Simulation summary

HSE06 on r2SCAN geometries gives an O atom (bonded to 2 In and 1 Ga; 3.51 Å from the defect) at an O vacancy (charge 0; the missing O was bonded to 2 In and 2 Zn; nearest metals Zn at 1.7 Å, In at 1.9 Å, In at 2.1 Å, Zn at 2.6 Å and Zn at 3.2 Å) in InGaZnO4 (amorphous, quench rate = 270 K/ps) (remark: such values missed their lab check; a learned potential made the glass) a C_Q (e²qQ/h) of ¹⁷O of 5.33 MHz.